First-principles data

When tin-site rhodium (Rh_Sn) in rutile SnO2 (total spin moment of 2 μB in the +1 charge state and 1 μB in the 0 charge state) is calculated with DD-r2SCAN, the (1+/0) CTL above the VBM is 1.35 eV and the (1+/0) CTL below the CBM is 2.64 eV.
We ran HSE06 hybrid DFT on Mo on Ga's site in β-Ga2O3 [C2/m] (on the Ga site with 6 O neighbours at a mean 2.00 Å, net spin 2 μB at charge +1 and 3 μB at charge 0) and found that its (1+/0) CTL above the VBM is 3.14 eV and its (1+/0) CTL below the CBM is 1.07 eV.
When the arsenic-tellurium pair (As_Si–Te_Si) in Si (total spin moment of 1 μB in the +2 charge state and 0 μB in the +1 charge state) is calculated with r2SCAN meta-GGA (remark: it has rearranged away from the named sites; the pair isn't bound at some charges; one charge would lose its carrier to a band; this method missed its lab check), the (2+/1+) CTL above the VBM is -0.12 eV and the (2+/1+) CTL below the CBM is 0.89 eV.
We ran DD-r2SCAN on hafnium-site gold (Au_Hf) in ordered Hf0.5Zr0.5O2 [No. 7] (total spin moment of 0 μB in the -3 charge state and 1 μB in the -4 charge state) (remark: it has rearranged away from the named sites; one charge is never the lowest (negative U)) and found that its (3−/4−) CTL above the VBM is 5.62 eV and its (3−/4−) CTL below the CBM is 0.71 eV.
When interstitial sodium (Na_i) in sphalerite (ZnS) is calculated with HSE06 + a hydrogenic model with r2SCAN's band mass (remark: a lower state may be missing; the host's gap may be too narrow; this method missed its lab check), the (1+/0) CTL above the VBM is 3.34 eV and the (1+/0) CTL below the CBM is 0.04 eV.
When the magnesium-vacancy pair (Mg_Si–v_Si) in 4H-SiC (both defects at cubic (k) sites of the Si sublattice, net magnetic moment 0 μB at q = 0 and 1 μB at q = -1, not the lowest-energy form but a metastable one at q = 0) is calculated with DD-r2SCAN (remark: the same atoms are lower as another defect; may be a broken-symmetry spin state), the (0/1−) CTL above the VBM is 0.81 eV and the (0/1−) CTL below the CBM is 2.69 eV.
We ran G0W0 from r2SCAN + r2SCAN relaxation energies on silicon-site chromium (Cr_Si) in zircon (ZrSiO4) (remark: less sure for a partly filled d or f shell; the host's gap may be too narrow; not converged with the cell's size; not checked against measurements) and found that its (2+/1+) CTL above the VBM is 1.77 eV.
When silicon-site erbium (Er_Si) in hafnon (HfSiO4) is calculated with HSE06 hybrid DFT (remark: the host's gap may be too narrow; not checked against measurements; 4f levels left out), the (0/1−) CTL above the VBM is 1.64 eV and the (0/1−) CTL below the CBM is 5.61 eV.